First-principles data

When Y2Se3 [R-3m] is calculated with optPBE-vdW, the V/N is 29 Å3/atom.
We ran rVV10 on PF$_{3}$ [Ama2] and found that its V/N is 17 Å3/atom.
We ran GGA-PBEsol on Al$_{2}$ZrO$_{5}$ [Cmcm] (+0.5% biaxial strain parallel to (001)) and found that its calculated electronic band gap is 4.8 eV.
When In2ZrF6 [C2/m] (+2% uniaxial strain along [100]) is calculated with r²SCAN, the static relative permittivity is 23.
We ran AM05 on Pb2ZnSSe2 [Imm2] and found that its compression modulus is 32 GPa.
We ran HSE06+BSE on Li$_{6}$PO$_{5}$I [F-43m] and found that its binding energy of the lowest zero-momentum exciton is 0.945 eV, its lowest bright exciton energy is 5.955 eV and its refractive index at 589 nm including excitonic effects is 1.840.
When Hf$_{4}$PtRh [P4/mmm] is calculated with r²SCAN, the c-axis resistivity–mean free path product is 12.73 10⁻¹⁶ Ω m².
We ran rVV10 on NbSn$_{3}$S$_{8}$ [P-3m1] (at a pressure of 1 GPa) and found that its lowest ω$_{opt}$(Γ) (< 0 if imaginary) is -82.96 cm-1.
When Hg$_{3}$S$_{2}$Te [R3m] is calculated with r²SCAN, the V/N is 29 Å3/atom.
In experiments on VPt3 (Pm-3m), the saturation moment per atom is 0.0253 μB (Cu3Au type, atomically ordered). When L12 VPt$_{3}$ is calculated with r²SCAN+SOC (remark: doubtful), the total magnetic moment per atom is 0.3 μB per atom.
We ran PET-OMat-S (machine-learned potential) on Ru4Ni2Al3Ga3 [I4/mmm] and found that its compression modulus is 177 GPa.
We ran r²SCAN on Be$_{2}$CdZn$_{2}$Te$_{5}$ [I-4m2] (remark: without LO-TO splitting) and found that its highest-frequency Γ mode without LO–TO splitting is 476 cm-1.
When Hg$_{3}$Zn$_{4}$Se$_{7}$ [I-4m2] is calculated with r²SCAN, the m$_{e}$* is 0.05 m_0.
We ran BLYP on AgPN2 [I-42d] (at 16 GPa) and found that its lowest ω$_{opt}$(Γ) (< 0 if imaginary) is 106.2 cm-1, its average electronic part of the relative permittivity is 5.742, its mean long-wavelength refractive index is 2.396 and its double refraction (n$_{e}$ − n$_{o}$) is -0.066.
When ordered AlTe$_{0.25}$Se$_{0.25}$S$_{0.5}$ [R3m] is calculated with evGW0@PBEsol, the calculated electronic band gap is 1.4 eV.
When Cd$_{3}$Al$_{2}$Se$_{6}$ [R3] is calculated with SevenNet-0 (machine-learned potential), the second-order elastic constant C$_{44}$ is 12.17 GPa, the highest zone-center phonon frequency of the computed cell is 333.6 cm-1, the VRH Poisson's ratio is 0.255, the aggregate compressional wave velocity V$_{P}$ is 2.980 km/s, the polycrystalline shear wave velocity is 1.710 km/s and the elastic Debye temperature θ$_{D}$ is 184.9 K.
We ran optPBE-vdW on Mo$_{6}$RuCo [Pm-3] and found that its ΔH$_{f}$ is 0.1 eV per atom.
We ran PET-OMAD-S+D3(BJ) (machine-learned potential) on AlPS$_{4}$ [I-4] and found that its compression modulus is 29 GPa.
When BaCuP [P6$_{3}$/mmc] is calculated with r²SCAN-L, the near-Fermi-level density of states (DOS, window half-width ≈ 0.2 eV) is 0.108 states/eV per atom.
We ran GLLB-SC on SiBr$_{2}$Cl [C2/m] (at a pressure of 1 GPa) and found that its calculated electronic band gap is 6.7 eV.
We ran HSE06 on Nb$_{2}$RhNiCu$_{2}$Al$_{2}$ [P-4m2] and found that its V/N is 14 Å3/atom.
We ran r²SCAN on B19 TiPd [Pmma] (+1.12% shear strain between [001] and [100]) (remark: without LO-TO splitting) and found that its highest-frequency Γ mode without LO–TO splitting is 245 cm-1.
When AuNi [Pm-3m] is calculated with GGA-PBEsol, the near-Fermi-level density of states (DOS, window half-width ≈ 0.2 eV) is 1.291 states/eV per atom and the average Fermi velocity is 2.661 10⁵ m/s.
We ran r²SCAN+rVV10 on Ge$_{3}$In$_{2}$S$_{6}$ [R3m] (lattice parameters set to Ge$_{3}$Bi$_{2}$S$_{6}$ values) (remark: without LO-TO splitting) and found that its highest-frequency Γ mode without LO–TO splitting is 309 cm-1.